| Compound | Symmetry | Method | Bulk elastic modulus [GPa] |
|---|---|---|---|
| cubic Y3PbC | Pm-3m | PET-OMAD-S (machine-learned potential) | 79 |